When monoclinic Ca2Sn3O8 [C2/m] (temperature: 300, grain: 20, mass of: Sn, mass: 47.9) is calculated with Boltzmann equation in PET-MAD, on a structure that the potential relaxed and DFT didn't, with Sn's mass set to 47.9, the share of the lattice thermal conductivity that is tunnelling between modes at 300 K by the Boltzmann equation in a learned potential, with one element's mass changed is 3.27 %, the share of the heat-carrying phonons' scattering that is by four-phonon collisions at 300 K by the Boltzmann equation in a learned potential, with one element's mass changed is 3.4 %, the free path beyond which half of the heat is carried at 300 K by the Boltzmann equation in a learned potential, with one element's mass changed is 50.8 nm, the lattice thermal conductivity along a at 300 K by the Boltzmann equation in a learned potential, with one element's mass changed is 8.16 W/(m K), the lattice thermal conductivity along b at 300 K by the Boltzmann equation in a learned potential, with one element's mass changed is 12.84 W/(m K) and the lattice thermal conductivity along c at 300 K by the Boltzmann equation in a learned potential, with one element's mass changed is 12.85 W/(m K). We ran Boltzmann equation in PET-OMat, on a structure that the potential relaxed and DFT didn't, with Li's mass set to 63.5 on orthorhombic LiMnVO4 [Cmcm] (temperature: 300, mass of: Li, mass: 63.5) and found that its share of the lattice thermal conductivity that is tunnelling between modes at 300 K by the Boltzmann equation in a learned potential, with one element's mass changed is 15.01 %, its share of the heat-carrying phonons' scattering that is by four-phonon collisions at 300 K by the Boltzmann equation in a learned potential, with one element's mass changed is 14.1 %, its free path beyond which half of the heat is carried at 300 K by the Boltzmann equation in a learned potential, with one element's mass changed is 13.4 nm, its lattice thermal conductivity along a at 300 K by the Boltzmann equation in a learned potential, with one element's mass changed is 2.07 W/(m K), its lattice thermal conductivity along b at 300 K by the Boltzmann equation in a learned potential, with one element's mass changed is 2.91 W/(m K) and its lattice thermal conductivity along c at 300 K by the Boltzmann equation in a learned potential, with one element's mass changed is 3.14 W/(m K).